{"compound": "Sc3N", "space_group": "#193", "method": "r²SCAN", "ρ [g/cm^3]": 3.223, "avg. NN distance rNN [Å]": 2.207, "unit-cell edge length a [Å]": 5.681, "c lattice constant [Å]": 5.488, "average of the 6 shortest interatomic distances from the N site [Å]": 2.207}
{"compound": "LaNiGe2Si", "space_group": "I4mm", "method": "r2SCAN+rVV10", "volume per atom [Å³ per atom]": 18.0}
{"compound": "HfSnO4", "space_group": "P21/c", "method": "r²SCAN", "remark": "doubtful: two programs disagree under PBEsol", "Tr(κL)/3 at 300 K [W/m·K]": 19.70, "mean κ_lat of the monoisotopic crystal at T = 300 K [W/m·K]": 20.00}
{"compound": "TiTa2Nb2", "space_group": "#12", "method": "optB88-vdW", "remark": "doubtful: it includes the strain energy of another functional's geometry", "E_form [eV atom⁻¹]": 0.02}
{"compound": "SiGeN2O", "space_group": "#1", "system": "+1.5% biaxial strain parallel to (001), zero out-of-plane strain", "method": "HSE", "computed Eg (direct) [eV]": 5.125, "energy relative to the unstrained structure [meV/atom]": 5.227, "average in-plane stress (tensile positive) [GPa]": 4.535}
{"compound": "Nb2W5", "space_group": "#166", "system": "(0001) biaxial strain, ε = +0.5%", "method": "r²SCAN", "volume per atom [Å³ per atom]": 16.5}
{"compound": "delafossite CuAlO2", "space_group": "#166", "system": "(11-20) biaxial strain, ε = -2%", "method": "PET-MAD-S 1.6 (machine-learned potential)", "energy relative to the unstrained structure [meV/atom]": 12.48, "average in-plane stress (tensile positive) [GPa]": -10.49}
{"compound": "AgMn2InTe4", "space_group": "#121", "method": "GGA-PBEsol", "volume per atom [Å³ per atom]": 30.8}
{"compound": "CaYTiPt2", "space_group": "I-4m2", "method": "r2SCAN+SOC", "E_form [eV atom⁻¹]": -0.83}
{"compound": "ordered Rb0.5Li0.5Br", "space_group": "#71", "method": "MACE-MPA-0 (machine-learned potential)", "E_form [eV atom⁻¹]": -1.78}
{"compound": "CaCu2Sn", "space_group": "#166", "method": "PET-MAD-S 1.6 (machine-learned potential)", "bulk modulus B [GPa]": 55}
{"compound": "Al8NP7", "space_group": "#115", "method": "revTPSS", "remark": "doubtful: it includes the strain energy of another functional's geometry", "E_form [eV atom⁻¹]": -0.61}
{"compound": "KP3", "space_group": "I4/mcm", "method": "HSE", "computed Eg (direct) [eV]": 1.837}
{"compound": "9R Cu", "experiment": "Cu (Fm-3m): Debye temperature 320 K (calorimetric)", "method": "PET-OMAD-S (machine-learned potential)", "θD from the mean sound velocity [K]": 355.2}
{"compound": "SnO2", "space_group": "#61", "system": "(001) biaxial strain, ε = +1.5%", "method": "GGA-PBEsol", "energy relative to the unstrained structure [meV/atom]": 5.168, "average in-plane stress (tensile positive) [GPa]": 4.372}
{"compound": "CaMoAsO6", "space_group": "P312", "method": "MGGAC", "largest single-site spin moment (m_max) [μB]": 0.821}
{"compound": "RbLi2InBr5Cl", "space_group": "P1", "system": "at 1 GPa", "method": "r²SCAN", "d_max from Rb to its first coordination shell [Å]": 3.413, "volume change [%]": -6.170}
{"compound": "Li2ZnSiSe2S2", "space_group": "C2", "method": "GGA-PBEsol", "remark": "without LO-TO splitting", "highest optical phonon frequency at Γ [cm⁻¹]": 494}
{"compound": "SrIrRh", "space_group": "Imma", "method": "WC", "computed band-gap energy [eV]": 0.00}
{"compound": "HgTlGaSnBr4", "space_group": "#8", "method": "PET-MAD-S 1.6 (machine-learned potential)", "E_form [eV atom⁻¹]": -0.77}
{"compound": "Ga3BP4", "space_group": "#160", "system": "uniaxial ε_[0001] = +2%, ε⊥ = 0", "method": "r²SCAN", "remark": "without LO-TO splitting", "highest optical phonon frequency at Γ [cm⁻¹]": 700}
{"compound": "Ba2CaSeO6", "space_group": "Fm-3m", "method": "r²SCAN", "unit-cell edge length a [Å]": 8.213, "ρ [g/cm^3]": 5.872, "avg. NN distance rNN [Å]": 2.084}
{"compound": "Sr4PtPd", "space_group": "#12", "system": "in the unit cell of Ba4PtPd", "method": "GGA-PBEsol", "remark": "without LO-TO splitting", "highest optical phonon frequency at Γ [cm⁻¹]": 117}
{"compound": "Li4CuNBrCl", "space_group": "Imm2", "system": "+1% biaxial strain in the (010) plane", "method": "HSE", "computed Eg (direct) [eV]": 2.498}
{"compound": "TiAgGa", "space_group": "#129", "method": "GGA-PBEsol", "C33 [GPa]": 155.5, "C44 [GPa]": 47.22, "orientationally averaged unscreened plasma frequency [eV]": 3.809, "unscreened plasma energy in the basal plane [eV]": 4.104, "c-axis unscreened plasma energy [eV]": 3.134, "direction-averaged ρλ [10⁻¹⁶ Ω m²]": 13.46}
{"compound": "ordered Mg0.2Hg0.8S0.2Te0.8", "space_group": "#44", "method": "HSE", "computed Eg (direct) [eV]": 0.299}
{"compound": "Zn3Ag5Al4", "space_group": "#8", "method": "GGA-PBEsol", "average distance between Ag and its 12 nearest neighbours [Å]": 2.810, "average distance between Zn and its 12 nearest neighbours [Å]": 2.799}
{"compound": "BaGeAs2O8", "space_group": "C2/m", "method": "GW (G₀W₀@r2SCAN)", "computed band-gap energy [eV]": 6.06}
{"compound": "CsRb2InI6", "space_group": "#146", "method": "PET-MAD-S 1.6+D3(BJ) (machine-learned potential)", "volume per atom [Å³ per atom]": 49.4}
{"compound": "MgCuZn2Se4", "space_group": "I-42m", "method": "HSE", "remark": "without LO-TO splitting", "highest optical phonon frequency at Γ [cm⁻¹]": 273}
{"compound": "Y2InSi", "space_group": "#38", "method": "HSE", "computed band-gap energy [eV]": 0.00}
{"compound": "Ti2GaN", "space_group": "#194", "method": "LDA", "volume per atom [Å³ per atom]": 12.4}